Computed values

ZnO, Cu replacing Zn adjacent to Li replacing Zn (Cu_Zn–Li_Zn), charge 0, spin 1, about Cs symmetry, nucleus: Zn with 4 O at 1.96 to 1.97 Å, 3.21 Å from the atom with the most spin, mean of 2 alike by r2SCAN on HSE06 geometries -> quadrupole coupling eQVzz/h of ⁶⁷Zn 4.33 MHz, net spin on the atom (in its Voronoi cell) 0.008 electrons